At the r²SCAN level, DyRuSi2 (#63) shows a heat of formation of -0.9 eV per atom.